Computed values

HSE06 on r2SCAN geometries run on non-crystalline InGaZnO₄ formed by cooling at 3 kelvin per picosecond, In atom (bonded to 5 O; to 6 O without the defect; 2.29 Å from the defect) at an O vacancy (charge +2; the missing O was bonded to 3 In; nearest metals In at 1.9 Å, In at 2.3 Å, In at 2.3 Å, Ga at 3.0 Å and Ga at 3.5 Å) (remark: such values missed their lab check, which had only other elements; a learned potential made the glass) finished: quadrupole coupling C_Q of ¹¹⁵In = 216 MHz